Calculated properties

crystal  symmetry  method  remark  result
Ir3TmB2  P6/mmm, hexagonal  r2SCAN with spin–orbit coupling  The undoped crystal's own electrons and holes change the coefficient by 10 μV/K or more up to 10²¹ per cm³ at 300 K, up to 10²¹ at 600 K and up to 10²¹ at 900 K, and the second set's often at heavier doping and lower temperature too. Those values, of which some even have their sign reversed, hang on the overlap, and on giving electrons and holes the same relaxation time. r2SCAN can close a real gap. In the DFT code and without spin-orbit coupling, HSE06 gives these bands no gap  undoped conductivity over relaxation time (300 K) 350 ×10¹⁸ per Ω m s; undoped conductivity over relaxation time (600 K) 360 ×10¹⁸ per Ω m s; undoped conductivity over relaxation time (900 K) 360 ×10¹⁸ per Ω m s
TiCu4Se4  I-42m, tetragonal  r2SCAN with spin–orbit coupling  The undoped crystal's own electrons and holes change the coefficient by 10 μV/K or more up to 10¹⁸ per cm³ at 900 K, and the second set's often at heavier doping and lower temperature too. Those values hang on the gap, and on giving electrons and holes the same relaxation time. r2SCAN usually makes a gap too narrow. HSE06 gives these bands a gap of 2.05 eV  undoped conductivity over relaxation time (a, 900 K) 0.0032 ×10¹⁸ per Ω m s; undoped conductivity over relaxation time (c, 900 K) 0.0033 ×10¹⁸ per Ω m s